monoclinic Ge1 S5 Sr2 Zn1 (space group P2$_{1}$/c) was studied in r²SCAN, where its calculated band-gap energy equals 2.69 eV.
trigonal I2 N1 Zr2 (space group P$\bar{3}$m1) was studied in rev-vdW-DF2, where its heat of formation equals -1.22 eV atom⁻¹.
Within r²SCAN, monoclinic Mn3 Ni1 Si4 (space group P2$_{1}$) is found to have a ρ of 6.04 g/cm3, an energy of cohesion of 4.48 eV atom⁻¹ and a N(E$_{F}$) of 0.347 per eV per atom.
triclinic Al3 La4 O18 Sr2 Ti2 W1 (space group P$\bar{1}$) was studied in HSE06, where its magnetic moment equals 0.00 Bohr magnetons per atom.
Within r²SCAN, rhombohedral C2 Mo3 (space group R$\bar{3}$c) is found to have a logarithmic moment ω$_{log}$ of the Eliashberg spectral function at the r2SCAN level of 16.6 meV, a London magnetic penetration depth of the defect-free crystal from r2SCAN of 70 nm, a clean-limit coherence length (r2SCAN) of 5 nm, a spread of SC gap Δ(k) over the FS, r2SCAN of 21 % and a λ⟨ω²⟩ (r2SCAN) of 1330 meV².
monoclinic O5 Ru1 V2 (space group P2/c) was studied in r²SCAN+U, where its maximum local magnetic moment equals 1.46 μB, its saturation magnetization equals 0.42 T and its energy of the lowest non-ferromagnetic order relative to the ferromagnetic state equals 5 meV per magnetic atom.
tetragonal Ir1 La2 Mn1 N4 (space group I4$_{1}$/a) was studied in r²SCAN, where its mean atomic volume equals 14.4 Å³/atom.
CuMgCrTe3 (space group P3m1) was studied in r²SCAN+rVV10, where its mean atomic volume equals 24.0 Å³/atom.
Within r²SCAN, trigonal Au1 Nb1 Sn2 (space group P3$_{1}$) is found to have a magnetic moment of 0.00 Bohr magnetons per atom.
trigonal Mn11 Nb4 V3 (space group P$\bar{3}$m1) was studied in PBEsol, where its ρ equals 8.36 g/cm3, its energy relative to the most stable decomposition products equals 89 meV atom⁻¹ and its N(E$_{F}$) equals 1.84 per eV per atom.
monoclinic Bi1 La1 O4 Zn1 (space group P2$_{1}$/c) was studied in r²SCAN+rVV10, where its mean atomic volume equals 14.6 Å³/atom.
Within r²SCAN, orthorhombic Ca3 Nb1 O5 (space group Cmc2$_{1}$) is found to have a maximum local magnetic moment of 0.40 μB and a saturation magnetization of 0.10 T.
YMgIr2BeZn (space group Cm) was studied in r²SCAN, where its heat of formation equals -0.57 eV atom⁻¹.
Within r²SCAN+U+rVV10, triclinic Ni3 O12 Si4 (space group P$\bar{1}$) is found to have a bulk elastic modulus of 52 GPa.
Within r²SCAN+rVV10, monoclinic Ge1 Ir2 O7 (space group P2$_{1}$/c) is found to have a maximum local magnetic moment of 0.33 μB, a saturation magnetization of 0.00 T, a spin polarization ratio at the Fermi energy (absolute value) of 0.00 % and an energy of the lowest non-ferromagnetic order relative to the ferromagnetic state of -10 meV per magnetic atom.
Within r²SCAN+rVV10, monoclinic Pt1 Sb4 Zr2 (space group P2$_{1}$/m) is found to have an energy relative to the most stable decomposition products of 90 meV atom⁻¹ and a N(E$_{F}$) of 0.40 per eV per atom.